Computed values

HSE06 on r2SCAN geometries gives an O atom (neighbours Zn at 1.93 Å (which has 4 O), In at 2.02 Å (4 O), In at 2.19 Å (5 O); 3.36 Å from the defect) at an O vacancy (charge +1; the missing O was bonded to 2 In and 1 Ga; nearest metals Ga at 1.8 Å, In at 2.1 Å, Zn at 3.3 Å, In at 3.5 Å and In at 3.7 Å) in a-InGaZnO4 at a low density of 4.75 g/cm³ (remark: a learned potential made the glass; this form is never the stable one in HSE06) a net s spin on the atom (in its PAW sphere) of 0.004 electrons and a net p spin on the atom (in its PAW sphere) of 0.062 electrons. PBEsol ΔSCF on r2SCAN+rVV10 geometries gives a C atom (in a molecule with no bond to the surface; bonded to 2 H and 2 C; one of 2 alike) of intact adsorbed BuNH2 on silanol-terminated SiO2 (α-cristobalite, (101) face) with 4.9 single ≡Si–OH sites per nm² (coverage 0.61 per nm²) (remark: its lab check passed, but had no case like this) a core-level C 1s binding energy (from the vacuum level of the adsorbate-free surface, calibrated to one measured line) of 290.24 eV. transition-state theory on PBEsol with r2SCAN+rVV10's prefactor gives an individual Cu adatom on Ru(0001) in the presence of 0.25 ML of coadsorbed O (remark: not checked against measurements; the added element's arrangement is assumed) a rate per path of hopping in the easiest direction (25 °C) of 7.4e+07 s⁻¹, a rate per path of hopping in the easiest direction (100 °C) of 5.8e+08 s⁻¹, a rate per path of hopping in the easiest direction (250 °C) of 6.1e+09 s⁻¹ and a rate per path of hopping in the easiest direction (400 °C) of 2.3e+10 s⁻¹.